DFT results

GGA-PBEsol gives diffusion of the Ti self-interstitial along the (131) twin boundary in C54 TiSi2 (with a the shortest axis and c the longest) (remark: not checked against measurements) a point-defect segregation energy from bulk TiSi₂ (negative if exothermic) of -1.16 eV.